Calculated properties

With DD-RSH-CAM, we obtain for Nb on Hf's site in monoclinic HfO2 (P21/c) (remark: less sure for a partly filled d or f shell; this method missed its lab check) a transition level above valence band (+1/0) of 4.33 eV, a transition level below conduction band (+1/0) of 2.45 eV, a transition level above valence band (0/-1) of 5.12 eV and a transition level below conduction band (0/-1) of 1.67 eV.